DFT results

C<sub>20</sub>H<sub>14</sub>F<sub>4</sub>O<sub>4</sub> (P-1), under 0.5 GPa pressure / HSE06+D3(BJ) / theoretical band gap: 3.55 eV
In<sub>4</sub>Sn<sub>4</sub>Bi<sub>3</sub>Sb (P-43m), under 1.5 GPa pressure / r2SCAN / volume per atom: 32.1 Å^3/atom
PtSe2O8 (C2/m) / RS-DDH / theoretical E<sub>g</sub>^dir: 4.762 eV
TiAu3 (Pm-3m) / BLYP / electronic DOS in a window of about ±0.2 eV centered on the Fermi energy: 2.227 states/eV per atom / avg. Fermi velocity v<sub>F</sub>: 1.655 10⁵ m/s / maximum local spin moment: 0.000 Bohr magnetons
BaAg<sub>2</sub>CuF<sub>8</sub> (I-4) / r2SCAN / cell parameter a: 5.963 Å / cell length c: 9.355 Å / density: 5.677 g/cm^3 / mean nearest-neighbour (NN) spacing: 2.036 Å
In2Ga2AlSb5 (C2221), +1% biaxial strain in the (001) plane, other dimensions held / PBEsol / theoretical band gap: 0.00 eV
Au6InGe (Cmmm) / MGGAC / electronic DOS in a window of about ±0.4 eV centered on the Fermi energy: 0.320 states/eV per atom
Ag<sub>3</sub>Al<sub>4</sub> (R-3m) / r2SCAN (remark: doubtful: the k-mesh, or the interpolation on it, may be too coarse) / electronic DOS in a window of about ±0.2 eV centered on the Fermi energy: 0.312 states/eV per atom